LDA run on TiPtSe₂Te₂ [P3̄m1], Br_Te defect, doped with 25% bromine finished: density of states within about 0.4 eV of the Fermi level = 0.687 states/eV per atom, net spin moment of the cell = 0.000 μB, largest spin moment on one atom = 0.000 μB
optB86b-vdW run on NbW2S6 [Cm] (remark: doubtful) finished: density of states within about 0.4 eV of the Fermi level = 0.313 states/eV per atom
PBE run on Co2Si-type Ni₂Ge finished: density of states within about 0.4 eV of the Fermi level = 0.491 states/eV per atom
PBE run on L10 CuNi [P4/mmm] (remark: doubtful) finished: density of states within about 0.4 eV of the Fermi level = 1.170 states/eV per atom, Drude plasma energy (mean over directions) = 5.654 eV, Drude plasma energy (in the basal plane) = 5.912 eV, Drude plasma energy (along c) = 5.098 eV, resistivity times mean free path, ρλ (mean over directions) = 6.802 10⁻¹⁶ Ω m², resistivity times mean free path, ρλ (in the basal plane) = 6.016 10⁻¹⁶ Ω m²
PBEsol run on A15 Ti₃Ir, Pt_Ir defect, 1-in-8 replacement finished: density of states within about 0.4 eV of the Fermi level = 1.254 states/eV per atom
r2SCAN run on SnSi₂Ge₃ [P3m1], Al_Sn defect, 1-in-4 replacement finished: density of states within about 0.4 eV of the Fermi level = 0.093 states/eV per atom
LDA run on WTiC2 [R-3m], neutral W-on-Ti antisite, 28-atom cell finished: density of states within about 0.4 eV of the Fermi level = 0.356 states/eV per atom
LDA run on ordered TiSi₀.₅Ge₀.₅ [Pmmm] finished: density of states within about 0.4 eV of the Fermi level = 0.633 states/eV per atom
r2SCAN+rVV10 run on MoW3Te8 [Pm] finished: density of states within about 0.4 eV of the Fermi level = 0.242 states/eV per atom
r2SCAN run on Fe₃CoB₂ [Fmm2], Mn_Fe defect (next to 4 B, 3 Co and 8 Fe), 16.7% Mn-doped, +1.6% (010) epitaxial strain ({110} in tetragonal indexing) finished: density of states within about 0.4 eV of the Fermi level = 0.564 states/eV per atom, spin polarisation near the Fermi level = -31.24 %, net spin moment of the cell = 15.82 μB, largest spin moment on one atom = 2.402 μB
PBEsol run on TiSnS₂Te₂ [P3m1], neutral Sᵢ defect, calculated in a cell of 24 atoms (remark: doubtful) finished: density of states within about 0.4 eV of the Fermi level = 0.483 states/eV per atom
PBEsol run on CuHf2 [C2/m] finished: density of states within about 0.4 eV of the Fermi level = 0.903 states/eV per atom
PBEsol run on Ta3Ga2 [P4/mbm] finished: density of states within about 0.4 eV of the Fermi level = 0.360 states/eV per atom
r2SCAN run on Sn₃Si₅Ge₄ [P31m] finished: density of states within about 0.4 eV of the Fermi level = 0.061 states/eV per atom, energy of mixing from SnGe3 and SnSi3 in the P3m1 structure = 16.73 meV/atom
PBE run on GeSi₄C [P3m1], neutral Cᵢ defect, calculated in a cell of 24 atoms finished: density of states within about 0.4 eV of the Fermi level = 0.197 states/eV per atom
WC run on Ti₂ReB₂ [P4/mbm] finished: density of states within about 0.4 eV of the Fermi level = 0.297 states/eV per atom